Computed values

DFT (PBEsol) gives AgI2K [Cmc21, no. 36] a magnetic moment of 0.0 μB/atom.